Computed values

DFT (r2SCAN) gives Ti2Co6B in Fm-3m a log moment slope with log volume of 1.68 and a hydrostatic bulk modulus of 229 GPa.
DFT (r2SCAN) predicts that MoMnGaC in No. 187 has a log moment slope with log volume of 2.21 and a hydrostatic bulk modulus of 150 GPa.